Computed values

Cs2TlYBr6 (Fm-3m), (311)-oriented surface | r²SCAN+rVV10 (remark: perhaps lowered by a distortion) | surface energy: 0.21 J/m2
Co2Mn3O8 (Pmn21) | HSE06 | largest atomic moment: 2.59 μB | magnetisation: 0.27 T | lead of parallel spins over the best other order: -49 meV per magnetic atom